formula; space group; case; theory; remark; highest power factor over relaxation time (300 K) [×10¹⁰ W/(m K² s)]; highest power factor over relaxation time (600 K) [×10¹⁰ W/(m K² s)]; highest power factor over relaxation time (900 K) [×10¹⁰ W/(m K² s)]
SrGe3S4; Pm, no. 6; CB electrons; r2SCAN + SOC; The undoped crystal's own electrons and holes change the coefficient by 10 μV/K or more up to 10¹⁸ per cm³ at 900 K, and the second set's often at heavier doping and lower temperature too. Those values hang on the gap, and on giving electrons and holes the same relaxation time. r2SCAN usually makes a gap too narrow. HSE06 gives these bands a gap of 1.19 eV; 5.0; 9.8; 14